Simulation summary

surface-bound MoBr₃ on silicon-terminated tetragonal MoSi₂(112); detailed balance with unit sticking on rev-vdW-DF2 (remark: this method missed its lab check on binding energies); common logarithm of the desorption rate coefficient k_des in s⁻¹ at 200 °C -35.5; common logarithm of the desorption rate coefficient k_des in s⁻¹ at 300 °C -26.1; common logarithm of the desorption rate coefficient k_des in s⁻¹ at 400 °C -19.5
RhCp(CO)2 adsorbed on Al/Rh-terminated RhAl(110); detailed balance with unit sticking on rev-vdW-DF2 (remark: this method missed its lab check on binding energies); common logarithm of the desorption rate coefficient k_des in s⁻¹ at 200 °C -9.0; common logarithm of the desorption rate coefficient k_des in s⁻¹ at 300 °C -4.2; common logarithm of the desorption rate coefficient k_des in s⁻¹ at 400 °C -0.9